| crystal | symmetry | case | theory | result |
|---|---|---|---|---|
| Mn2GeO4 | Pnma | (100) surface, ending in Mn over 2 O | r2SCAN+U | E_surf 0.8 J/m^2 |
| Sc2Zr2O7 | #12 | (111)-oriented surface, O-terminated, with O and Sc beneath, from the bulk band edges | DFT-HSE06 | electron affinity χ 1.5 eV |